OFR2 gives the point defect Zr_Nb in IrNbSr (space group P4/nmm) (1-in-8 replacement) a density of states within about 0.4 eV of the Fermi level of 0.824 states/eV per atom.
OFR2 predicts that a neutral Sr vacancy in Sr2RuCoSi2 (space group P-4m2) (24-atom cell) has a density of states within about 0.4 eV of the Fermi level of 0.542 states/eV per atom.
HSE predicts that SnSc₂N (space group P6₃/mmc) has a density of states within about 0.4 eV of the Fermi level of 0.267 states/eV per atom.
OFR2 gives PdPt₆V (space group P4/mmm) a density of states within about 0.4 eV of the Fermi level of 1.062 states/eV per atom.
r²SCAN gives the point defect Pb_Mg (site 3 of 3) in Ir₄NbMg₃ (space group P4/mmm) (1-in-12 replacement) a density of states within about 0.4 eV of the Fermi level of 0.179 states/eV per atom.
GGA-PBEsol gives the point defect v_Rh× (site 2 of 4) in Rh₉MoTa₂ (space group P4/mmm) (periodic cell with 48 atoms) a density of states within about 0.4 eV of the Fermi level of 0.649 states/eV per atom.
vdW-DF3-opt1 predicts that the point defect Ta_Ir× in IrTa₇ (space group Pm-3) (periodic cell with 32 atoms) has a density of states within about 0.4 eV of the Fermi level of 0.964 states/eV per atom.
HSE predicts that a neutral Hf-on-Ti antisite (site 1 of 4) in HfZrTi4N6 (space group P3m1) (48-atom cell) has a density of states within about 0.4 eV of the Fermi level of 0.317 states/eV per atom.
HSE gives the point defect Sb_Ge (4-fold site) in ZnAu₄Ba₂Ge₃ (space group P-4m2) (dopant: Sb, 16.7%) a density of states within about 0.4 eV of the Fermi level of 0.376 states/eV per atom.
mBEEF predicts that Al₃Ni₂PtCo₂ (space group Cmmm) has a density of states within about 0.4 eV of the Fermi level of 0.768 states/eV per atom.
optB88-vdW predicts that ordered Y₃Ag₂Al₀.₅Ga₀.₅ (space group C2/m) has a density of states within about 0.4 eV of the Fermi level of 0.884 states/eV per atom.
r²SCAN predicts that the point defect v_Cs× in CdKCs₂F₆ (space group C2/m) (periodic cell with 30 atoms) (remark: doubtful) has a density of states within about 0.4 eV of the Fermi level of 0.583 states/eV per atom.